Q: What does PBEsol on r²SCAN+rVV10 geometries give for a substrate-free Hf0.5Zr0.5O2 film with a thickness of 6 cation layers, cut parallel to the (010) plane of the polar Pca21 crystal (polar axis c, Hf and Zr in alternate planes, 2×1 cell, bare, doped with 1 Si for Hf per 53 Å² cell, dopants in the outermost cation layer) (remark: the same calculation in r2SCAN+rVV10 missed its lab check)?
A: The ΔE_seg of Si from the film centre (favourable if < 0) is -0.914 eV per Si.

Task: estimate the r²SCAN+rVV10 result for a substrate-free HfO2 film with a thickness of 6 cation layers, cut parallel to the (100) plane of the polar Pca21 crystal (polar along c, bare 1×2 cell, Si-doped (1 Si for Hf per 51 Å² cell), dopants at the outermost cation layer) (remark: this method missed its lab check; the doped film is only metastable; includes the doped film's leaving its phase with the dopants in the middle).
Answer: ΔE_seg of Si from the film centre (favourable if < 0) -0.330 eV per Si